Relaxed structures from a DFT study of W on Si's site at the 30° Shockley partial in Si (Fd-3m)

They can include metastable forms and reference structures, such as a clean host or a free molecule. Learned potentials proposed many of the starting structures, and made any amorphous part.

The defect in the dipole's cell (Si575W, charge -1, net moment 1 μB), relaxed in r2SCAN:
576
Lattice="20.5541 -18.8822 0.9265 19.5229 18.8822 -0.7957 0 0 15.3992" pbc="T T T"
Si 11.998 9.016 -0.337
Si 27.575 9.827 -0.255
Si 16.509 5.883 -0.164
Si 25.395 6.671 -0.171
Si 25.371 9.021 -0.182
Si 14.244 9.782 -0.234
Si 14.269 12.14 -0.228
Si 16.561 3.527 -0.092
Si 23.246 3.528 -0.07
Si 23.186 5.881 -0.125
Si 18.734 6.665 -0.13
Si 18.712 9.022 -0.149
Si 20.936 9.805 -0.139
Si 20.941 12.162 -0.111
Si 16.498 12.95 -0.131
Si 23.161 12.948 -0.132
Si 16.554 15.312 -0.054
Si 23.192 15.305 -0.066
Si 21.036 2.739 -0.049
Si 18.789 16.105 -0.022
Si 12.385 -0.411 0.142
Si 14.56 0.387 0.066
Si 21.141 0.385 0.058
Si 25.785 -2.745 0.239
Si 12.43 -2.778 0.268
Si 10.294 -6.03 0.443
Si 10.289 -3.722 0.441
Si 30.322 -3.488 0.399
Si 30.321 -5.869 0.476
Si 8.054 -6.724 0.561
Si 5.876 -2.774 0.674
Si 32.593 -2.8 0.713
Si 5.944 -0.393 0.852
Si 3.776 0.404 0.95
Si 39.427 -0.407 1.129
Si 4.056 2.758 1.171
Si 6.326 3.523 1.246
Si 37.185 0.364 1.252
Si 6.375 5.887 1.318
Si 33.069 -0.583 1.416
Si 33.18 3.58 1.536
Si 33.156 5.922 1.516
Si 8.625 6.636 1.512
Si 28.716 6.719 1.622
Si 28.699 9.057 1.641
Si 10.876 9.82 1.561
Si 9.184 -0.622 1.721
Si 10.953 2.691 1.678
Si 30.973 2.873 1.664
Si 13.142 5.874 1.671
Si 26.52 5.899 1.742
Si 15.376 6.66 1.746
Si 15.365 9.02 1.716
Si 13.18 3.512 1.757
Si 26.571 3.546 1.793
Si 19.853 5.879 1.805
Si 22.071 6.662 1.799
Si 22.045 9.016 1.784
Si 17.595 9.807 1.772
Si 24.261 9.799 1.752
Si 24.258 12.148 1.776
Si 17.607 12.168 1.797
Si 19.837 12.952 1.821
Si 24.507 0.389 1.937
Si 17.693 2.741 1.857
Si 24.373 2.743 1.854
Si 19.911 3.524 1.864
Si 19.881 15.31 1.892
Si 22.107 16.103 1.882
Si 15.61 -0.4 2.039
Si 22.298 -0.401 1.972
Si 29.027 -0.369 2.011
Si 11.249 0.366 2.038
Si 17.818 0.389 1.999
Si 20.149 -15.34 2.106
Si 20.196 -3.536 2.109
Si 15.737 -2.753 2.127
Si 22.415 -2.754 2.11
Si 17.912 -16.146 2.152
Si 20.225 -12.979 2.168
Si 15.829 -12.159 2.228
Si 22.458 -12.189 2.175
Si 15.832 -9.811 2.243
Si 22.489 -9.826 2.199
Si 18.046 -9.027 2.2
Si 24.724 -9.044 2.24
Si 18.028 -6.674 2.183
Si 24.724 -6.678 2.215
Si 13.58 -5.903 2.248
Si 20.246 -5.891 2.168
Si 13.537 -3.55 2.195
Si 26.931 -3.519 2.198
Si 26.959 -5.888 2.285
Si 9.172 -2.882 2.332
Si 29.17 -2.72 2.277
Si 29.201 -9.866 2.391
Si 11.397 -9.058 2.36
Si 11.383 -6.721 2.378
Si 31.447 -6.687 2.437
Si 31.145 0.641 2.386
Si 6.947 -5.955 2.504
Si 6.963 -3.616 2.549
Si 33.704 -5.975 2.61
Si 33.78 -3.641 2.587
Si 7.25 0.364 2.7
Si 35.985 -2.749 2.779
Si 2.696 -0.41 2.863
Si 0.501 0.391 2.92
Si 35.822 -0.363 3.119
Si 7.476 2.703 3.153
Si 34.107 2.503 3.414
Si 32.043 6.725 3.443
Si 9.749 3.429 3.534
Si 9.756 5.819 3.472
Si 11.999 9.023 3.517
Si 29.823 3.706 3.552
Si 29.806 6.021 3.554
Si 11.993 6.643 3.569
Si 14.24 9.802 3.63
Si 27.591 9.813 3.592
Si 14.259 12.168 3.639
Si 14.327 2.733 3.723
Si 27.68 2.772 3.716
Si 16.504 5.88 3.69
Si 23.196 5.881 3.722
Si 18.73 6.663 3.721
Si 25.406 6.674 3.675
Si 18.712 9.022 3.701
Si 25.377 9.024 3.667
Si 20.937 9.807 3.711
Si 20.946 12.165 3.736
Si 16.493 12.965 3.717
Si 23.169 12.95 3.716
W 33.329 0.046 3.763
Si 27.741 0.408 3.826
Si 21.044 2.74 3.797
Si 16.554 3.522 3.761
Si 23.253 3.527 3.775
Si 16.533 15.331 3.777
Si 23.213 15.309 3.778
Si 18.774 16.11 3.823
Si 18.975 -0.396 3.915
Si 25.565 -0.399 3.899
Si 14.449 0.384 3.947
Si 21.183 0.387 3.894
Si 21.262 -16.123 4.011
Si 23.506 -15.327 4.028
Si 19.073 -2.75 4.023
Si 12.233 -0.429 4.049
Si 16.766 -15.382 4.087
Si 16.884 -13.009 4.135
Si 23.573 -12.967 4.1
Si 19.108 -12.2 4.099
Si 19.141 -9.835 4.121
Si 21.367 -9.044 4.12
Si 21.36 -6.684 4.101
Si 16.914 -5.89 4.107
Si 23.588 -5.901 4.124
Si 16.863 -3.538 4.052
Si 23.547 -3.542 4.055
Si 12.423 -2.774 4.126
Si 25.77 -2.747 4.088
Si 25.817 -12.191 4.159
Si 25.85 -9.823 4.178
Si 14.723 -9.024 4.174
Si 14.703 -6.676 4.161
Si 28.109 -6.661 4.235
Si 30.401 -3.458 4.227
Si 12.517 -9.828 4.255
Si 28.09 -9.042 4.287
Si 10.251 -5.911 4.3
Si 30.347 -5.843 4.326
Si 10.23 -3.55 4.304
Si 8.052 -6.723 4.411
Si 32.673 -2.63 4.387
Si 5.917 -2.793 4.515
Si 6.12 -0.43 4.638
Si 3.908 0.389 4.748
Si 30.965 0.716 4.835
Si 39.425 -0.402 4.937
Si 37.209 0.389 4.969
Si 4.077 2.753 5.007
Si 6.342 3.517 5.078
Si 6.387 5.886 5.158
Si 33.156 3.66 5.274
Si 30.948 2.961 5.443
Si 33.143 5.985 5.359
Si 8.635 6.645 5.356
Si 10.884 9.846 5.412
Si 10.927 2.678 5.543
Si 13.134 5.864 5.525
Si 28.711 6.723 5.516
Si 28.698 9.06 5.512
Si 13.165 3.497 5.611
Si 26.563 3.546 5.642
Si 26.515 5.899 5.599
Si 15.37 6.656 5.599
Si 22.074 6.662 5.645
Si 15.362 9.019 5.568
Si 22.045 9.015 5.632
Si 17.594 9.808 5.619
Si 24.261 9.797 5.601
Si 24.254 12.146 5.629
Si 17.608 12.17 5.639
Si 28.999 -0.333 5.691
Si 17.698 2.741 5.703
Si 24.366 2.744 5.709
Si 19.915 3.525 5.711
Si 19.856 5.879 5.652
Si 19.839 12.955 5.666
Si 19.885 15.314 5.73
Si 22.114 16.108 5.719
Si 15.644 -0.401 5.845
Si 22.278 -0.401 5.849
Si 17.843 0.39 5.821
Si 24.479 0.39 5.825
Si 20.159 -15.326 5.945
Si 32.41 -0.78 5.934
Si 17.928 -16.129 5.965
Si 20.231 -12.967 6.011
Si 22.462 -12.177 6.023
Si 22.494 -9.816 6.047
Si 18.049 -9.02 6.05
Si 18.028 -6.669 6.035
Si 20.245 -5.889 6.019
Si 13.543 -3.554 6.044
Si 20.195 -3.535 5.96
Si 26.968 -3.497 6.035
Si 15.742 -2.755 5.969
Si 22.413 -2.754 5.962
Si 11.093 0.347 5.99
Si 15.831 -12.141 6.067
Si 15.834 -9.797 6.091
Si 24.729 -9.032 6.089
Si 24.734 -6.666 6.062
Si 13.585 -5.906 6.091
Si 26.971 -5.87 6.129
Si 29.22 -2.672 6.086
Si 29.211 -9.853 6.239
Si 11.398 -9.063 6.186
Si 11.386 -6.727 6.18
Si 31.459 -6.652 6.292
Si 9.147 -2.872 6.311
Si 6.941 -5.958 6.358
Si 6.945 -3.621 6.426
Si 33.717 -3.471 6.438
Si 33.697 -5.863 6.459
Si 35.986 -2.75 6.642
Si 2.745 -0.403 6.652
Si 0.541 0.397 6.711
Si 7.087 0.393 6.651
Si 36.186 -0.392 6.935
Si 9.14 -0.619 6.965
Si 7.447 2.723 7.021
Si 34.039 0.539 7.075
Si 34.171 2.874 7.211
Si 9.751 5.829 7.324
Si 32.036 6.737 7.305
Si 9.734 3.441 7.389
Si 29.845 3.584 7.428
Si 29.834 5.936 7.416
Si 11.991 6.649 7.418
Si 12 9.03 7.362
Si 27.577 9.826 7.442
Si 16.511 5.881 7.537
Si 25.396 6.67 7.529
Si 18.713 9.024 7.549
Si 25.372 9.02 7.518
Si 14.235 9.826 7.469
Si 14.254 12.203 7.472
Si 27.873 0.423 7.644
Si 14.341 2.732 7.57
Si 21.036 2.739 7.649
Si 27.67 2.769 7.57
Si 16.563 3.526 7.608
Si 23.245 3.528 7.627
Si 23.186 5.881 7.574
Si 18.736 6.666 7.569
Si 20.938 9.806 7.56
Si 20.941 12.164 7.586
Si 23.161 12.95 7.566
Si 16.501 12.963 7.563
Si 16.552 15.325 7.63
Si 23.19 15.307 7.63
Si 25.661 -0.393 7.732
Si 18.796 16.11 7.672
Si 21.275 -16.119 7.845
Si 12.385 -0.412 7.843
Si 18.936 -0.399 7.776
Si 14.561 0.386 7.767
Si 21.143 0.385 7.755
Si 16.881 -15.291 7.919
Si 23.519 -15.328 7.865
Si 23.58 -12.967 7.941
Si 19.142 -12.163 7.947
Si 21.372 -6.67 7.949
Si 16.855 -3.536 7.904
Si 23.561 -3.532 7.9
Si 19.066 -2.752 7.874
Si 25.793 -2.745 7.927
Si 16.922 -12.94 7.978
Si 25.825 -12.194 8.002
Si 19.159 -9.808 7.97
Si 25.854 -9.823 8.024
Si 14.717 -9.027 8.027
Si 21.382 -9.027 7.97
Si 14.693 -6.678 8.016
Si 16.905 -5.889 7.959
Si 23.599 -5.89 7.971
Si 12.43 -2.779 7.969
Si 12.5 -9.804 8.116
Si 28.094 -9.036 8.135
Si 28.109 -6.652 8.084
Si 10.295 -6.032 8.144
Si 10.289 -3.724 8.141
Si 30.366 -3.421 8.097
Si 30.343 -5.819 8.179
Si 8.054 -6.724 8.26
Si 5.875 -2.773 8.371
Si 32.625 -2.641 8.397
Si 5.939 -0.391 8.544
Si 3.771 0.408 8.637
Si 39.547 -0.405 8.778
Si 37.361 0.406 8.837
Si 4.057 2.762 8.865
Si 6.328 3.527 8.943
Si 32.892 -0.329 9.004
Si 6.378 5.893 9.015
Si 33.127 3.635 9.188
Si 33.14 5.969 9.213
Si 8.629 6.647 9.209
Si 28.706 6.735 9.334
Si 28.694 9.069 9.347
Si 10.885 9.843 9.259
Si 9.178 -0.622 9.423
Si 10.953 2.692 9.377
Si 30.922 2.889 9.379
Si 13.143 5.875 9.368
Si 26.516 5.899 9.447
Si 15.374 6.666 9.44
Si 15.362 9.03 9.406
Si 13.18 3.512 9.455
Si 26.561 3.545 9.5
Si 19.855 5.879 9.504
Si 22.073 6.662 9.5
Si 22.046 9.016 9.483
Si 17.595 9.81 9.468
Si 24.262 9.799 9.453
Si 24.257 12.15 9.475
Si 17.608 12.171 9.491
Si 19.838 12.954 9.519
Si 28.869 -0.372 9.648
Si 24.501 0.39 9.64
Si 17.696 2.738 9.556
Si 24.365 2.744 9.556
Si 19.914 3.523 9.564
Si 19.884 15.312 9.591
Si 22.11 16.106 9.581
Si 15.614 -0.401 9.74
Si 22.295 -0.4 9.675
Si 11.245 0.366 9.738
Si 17.825 0.387 9.701
Si 17.964 -16.107 9.816
Si 20.19 -15.318 9.792
Si 20.198 -3.534 9.807
Si 15.739 -2.754 9.828
Si 22.419 -2.753 9.806
Si 20.244 -12.96 9.86
Si 22.474 -12.178 9.871
Si 15.833 -12.149 9.923
Si 15.832 -9.801 9.942
Si 22.496 -9.818 9.897
Si 18.049 -9.022 9.899
Si 24.729 -9.039 9.938
Si 18.029 -6.67 9.882
Si 24.725 -6.676 9.912
Si 20.247 -5.888 9.867
Si 13.538 -3.55 9.896
Si 26.93 -3.523 9.897
Si 13.581 -5.902 9.95
Si 26.957 -5.888 9.983
Si 9.171 -2.882 10.032
Si 29.158 -2.705 9.965
Si 30.932 0.622 9.968
Si 29.209 -9.851 10.088
Si 11.395 -9.055 10.069
Si 11.383 -6.719 10.083
Si 31.464 -6.655 10.135
Si 6.946 -5.954 10.204
Si 6.961 -3.615 10.248
Si 33.707 -5.883 10.32
Si 33.746 -3.51 10.342
Si 7.237 0.364 10.401
Si 36.015 -2.767 10.497
Si 2.713 -0.407 10.564
Si 0.526 0.398 10.622
Si 36.298 -0.415 10.757
Si 34.145 0.401 10.898
Si 7.471 2.703 10.852
Si 34.213 2.777 11.06
Si 9.746 3.428 11.232
Si 9.755 5.82 11.169
Si 32.039 6.725 11.159
Si 11.999 9.022 11.211
Si 29.808 3.722 11.269
Si 29.8 6.031 11.264
Si 11.992 6.642 11.265
Si 14.239 9.805 11.319
Si 27.588 9.818 11.299
Si 14.26 12.172 11.326
Si 14.327 2.732 11.422
Si 27.672 2.769 11.424
Si 16.504 5.878 11.382
Si 23.196 5.88 11.425
Si 18.73 6.663 11.418
Si 25.406 6.673 11.381
Si 18.712 9.022 11.397
Si 25.377 9.024 11.369
Si 20.936 9.807 11.41
Si 20.945 12.166 11.436
Si 16.499 12.952 11.421
Si 23.168 12.952 11.416
Si 27.729 0.401 11.548
Si 21.045 2.74 11.5
Si 16.555 3.52 11.457
Si 23.253 3.525 11.481
Si 16.548 15.313 11.495
Si 23.212 15.311 11.48
Si 18.787 16.104 11.532
Si 18.983 -0.396 11.621
Si 25.555 -0.398 11.612
Si 14.449 0.383 11.645
Si 21.193 0.387 11.604
Si 21.273 -16.116 11.71
Si 23.515 -15.324 11.728
Si 19.075 -2.75 11.723
Si 12.233 -0.428 11.747
Si 16.893 -15.307 11.772
Si 16.925 -12.952 11.831
Si 23.578 -12.965 11.799
Si 19.145 -12.17 11.797
Si 19.155 -9.813 11.821
Si 21.379 -9.033 11.819
Si 21.364 -6.676 11.8
Si 16.916 -5.89 11.809
Si 23.59 -5.898 11.822
Si 16.865 -3.538 11.752
Si 23.545 -3.541 11.754
Si 12.422 -2.774 11.826
Si 25.767 -2.748 11.786
Si 25.82 -12.19 11.859
Si 25.85 -9.823 11.877
Si 14.724 -9.025 11.878
Si 14.704 -6.677 11.864
Si 28.104 -6.663 11.934
Si 12.518 -9.827 11.966
Si 28.091 -9.043 11.987
Si 10.251 -5.91 12.003
Si 30.343 -5.845 12.024
Si 10.23 -3.55 12.005
Si 30.362 -3.456 11.954
Si 8.05 -6.719 12.114
Si 5.916 -2.792 12.216
Si 32.647 -2.736 12.291
Si 6.11 -0.429 12.347
Si 30.963 0.609 12.426
Si 3.893 0.387 12.467
Si 39.493 -0.411 12.669
Si 37.309 0.393 12.741
Si 4.071 2.751 12.713
Si 32.998 -0.42 12.78
Si 6.338 3.513 12.78
Si 6.383 5.881 12.859
Si 33.15 3.604 13.012
Si 30.949 2.861 13.096
Si 33.151 5.945 13.059
Si 8.631 6.637 13.056
Si 10.88 9.828 13.109
Si 10.925 2.677 13.241
Si 13.133 5.862 13.221
Si 28.713 6.723 13.227
Si 28.698 9.061 13.217
Si 13.164 3.495 13.309
Si 26.518 5.896 13.305
Si 15.371 6.648 13.29
Si 22.072 6.662 13.345
Si 15.365 9.008 13.254
Si 22.044 9.015 13.332
Si 17.595 9.802 13.319
Si 24.259 9.798 13.302
Si 24.253 12.147 13.329
Si 17.611 12.163 13.345
Si 29.019 -0.357 13.404
Si 17.697 2.742 13.402
Si 24.371 2.742 13.416
Si 19.914 3.525 13.411
Si 26.569 3.541 13.354
Si 19.855 5.88 13.351
Si 19.84 12.952 13.37
Si 19.891 15.312 13.44
Si 22.117 16.107 13.425
Si 15.644 -0.401 13.544
Si 17.843 0.39 13.52
Si 22.294 -0.4 13.563
Si 24.503 0.39 13.551
Si 17.954 -16.119 13.683
Si 20.18 -15.323 13.653
Si 20.237 -12.965 13.716
Si 22.467 -12.178 13.726
Si 22.493 -9.818 13.748
Si 18.027 -6.672 13.737
Si 20.245 -5.89 13.721
Si 13.543 -3.554 13.743
Si 20.195 -3.535 13.661
Si 26.933 -3.517 13.743
Si 15.743 -2.755 13.669
Si 22.414 -2.754 13.664
Si 11.093 0.347 13.688
Si 15.836 -12.157 13.773
Si 15.832 -9.807 13.794
Si 18.048 -9.026 13.752
Si 24.726 -9.038 13.79
Si 24.725 -6.674 13.762
Si 13.585 -5.906 13.792
Si 26.959 -5.886 13.83
Si 29.168 -2.701 13.803
Si 29.205 -9.863 13.938
Si 11.399 -9.065 13.894
Si 11.387 -6.728 13.883
Si 31.453 -6.674 13.988
Si 9.146 -2.871 14.01
Si 6.939 -5.956 14.06
Si 6.944 -3.619 14.128
Si 33.704 -5.931 14.172
Si 33.746 -3.571 14.215
Si 35.996 -2.774 14.356
Si 2.727 -0.404 14.385
Si 7.086 0.391 14.354
Si 0.514 0.388 14.476
Si 36.16 -0.411 14.649
Si 9.141 -0.619 14.663
Si 7.445 2.72 14.723
Si 33.954 0.38 14.817
Si 34.159 2.752 14.932
Si 9.748 5.823 15.024
Si 32.05 6.707 15.01
Si 9.733 3.436 15.089
Si 29.883 3.54 15.108
Si 29.85 5.903 15.105
Si 11.988 6.639 15.117
Si 14.339 2.733 15.268
Si 27.696 2.76 15.273
Si 27.963 0.419 15.393
Si 18.933 -0.399 15.476
Si 25.719 -0.391 15.458
Si 21.263 -16.126 15.566
Si 16.857 -15.338 15.634
Si 23.51 -15.335 15.575
Si 23.573 -12.975 15.647
Si 16.854 -3.538 15.604
Si 23.555 -3.533 15.604
Si 19.064 -2.752 15.575
Si 16.91 -12.974 15.686
Si 19.13 -12.182 15.651
Si 25.817 -12.205 15.705
Si 19.152 -9.822 15.672
Si 25.844 -9.836 15.725
Si 14.717 -9.033 15.729
Si 21.376 -9.035 15.671
Si 14.693 -6.683 15.715
Si 21.369 -6.676 15.651
Si 16.905 -5.892 15.66
Si 23.597 -5.893 15.673
Si 12.506 -9.826 15.814
Si 28.082 -9.058 15.836
Si 28.089 -6.68 15.784
